With rev-vdW-DF2 on r2SCAN+rVV10 geometries, we obtain for single zinc adatom on a suspended hexagonal SiO2 bilayer without defects (remark: not checked against measurements) an activation energy for penetration of the sheet from the site where it lands of 1.14 eV.
With rev-vdW-DF2, we obtain for CCHCHCCHC* dissociation into CHCCHCHC* and C* on Ir(111) a breaking C–C bond length in the transition state of 2.23 Å, an abs(ν_imag) at the TS, rigid slab of 211 cm^-1, a transition-state net Bader charge of the adsorbate of -0.83 e and a zero-point energy correction to the forward activation energy of -0.06 eV.
With PBEsol ΔSCF on r2SCAN+rVV10 geometries, we obtain for a Cl atom (bonded to Ge of the surface) of reacted SiCl4 (split into Cl3Si (on Ge) and Cl (on Ge)) on bare Ge(100), with buckled dimers (p(2×2)) (coverage 0.78 per nm²) (remark: not checked against measurements; other products may be lower) a Cl 2p3/2 binding energy shift relative to Cl bonded to Si in gas-phase SiCl4 of -3.64 eV.
With HSE06 on r2SCAN geometries, we obtain for an O atom (bonded to 2 In and 1 Ga; 2.74 Å from the defect) at an O vacancy holding one H (charge +1; as H on metal; the missing O was bonded to 3 Ga; nearest metals Ga at 1.8 Å, Ga at 1.8 Å, Ga at 2.2 Å, Ga at 3.5 Å and Ga at 3.9 Å) in a-In-Ga-O (cation ratio In:Ga = 1:5) (remark: such values missed their lab check; a learned potential made the glass) a C_Q(¹⁷O) of 5.97 MHz.
With ωB97M-V//PBE0-D3(BJ), we obtain for the gas-phase reaction W(nPr)F5 → WF5 + nPr a bond dissociation enthalpy (BDE) at 298 K of 184.6 kJ mol⁻¹, a ΔG (298 K, 1 bar) of 123 kJ mol⁻¹, a ΔG (500 K, 1 bar) of 80 kJ mol⁻¹ and a ΔG (700 K, 1 bar) of 37 kJ mol⁻¹.
With ωB97M-V/SMD//B3LYP-D4, we obtain for TS1 for Si–N bond cleavage in Si(OH)3–NHSiH3 (silicon nitride cluster model) by H2F3⁻ in water (3 further explicit waters, etchant at 1 mol/L, associative path; at this point: Si-F forms) a Si-N WBO (bond to leaving group) of 0.54, a q_IAO(central Si) of 1.88 e, a leaving N atom charge (IAO) of -0.96 e and a Wiberg bond index (WBI) for the incipient Si–F bond of 0.14.
Calculations on a C atom (bonded to 3 H and C; C-C 1.53 Å; one of 2 alike) of gaseous 1,3-diisopropyltriazene (Htriaz) (in the isolated-molecule limit) with r2SCAN ΔSCF on r2SCAN+rVV10 geometries yield a C 1s CEBE (vs. vacuum, calibrated to one measured line) of 290.51 eV, a C 1s CLS relative to C coordinated to 4 H in an isolated CH4 molecule of -0.34 eV, a C 1s CLS in the initial-state approximation, relative to C bonded to 4 H in an isolated CH4 molecule of 0.41 eV and a final-state contribution to the C 1s core-level shift relative to C bonded to 4 H in gas-phase CH4 of -0.75 eV.
Calculations on the gas-phase dissociation tBuCOOH → tBu + HOCO (parent molecule: pivalic acid) with r2SCAN-D4//ωB97X-D3(BJ) (remark: not checked against measurements) yield a dissociation energy at 0 K of 3.46 eV.